Simulation summary

Q: What does PET-OMat-S (machine-learned potential) give for monoclinic PtRu2NiGe4 (#6)?
A: The shear modulus (Hill average) is 59.39 GPa, the Young's modulus (Hill average) is 157.4 GPa, the Poisson's ratio (Hill average) is 0.325, the longitudinal speed of sound in a polycrystal is 4.746 km/s, the transverse speed of sound in a polycrystal is 2.416 km/s and the elastic Debye temperature is 325.2 K.

Q: What does OFR2 give for Lu4AsTe3 (Cmmm) (on the lattice of Sc4AsTe3)?
A: The density of states within about 0.2 eV of the Fermi level is 0.357 states/eV per atom.

Task: estimate the PBEsol result for triclinic BaLaZnNbO6 (#1) (under uniaxial strain of -3% in the [001] direction).
Answer: calculated smallest direct gap 3.172 eV

Task: estimate the rMS-RPBEl result for trigonal Pt3Zn2Sn (#164).
Answer: volume 15.4 Å³ per atom